First-principles data

| Compound | Space group | System | Theory | Result |
|---|---|---|---|---|
| K2PO3F | Pnma | -1.2% strain applied along the [100] axis | r2SCAN | electron effective mass m* 0.53 m_e |
| ordered SrHf0.5Ti0.5O3 | Pmm2 | - | PBEsol | minimum optical phonon frequency ω_min at the Γ point (imaginary modes negative) -140.1 1/cm |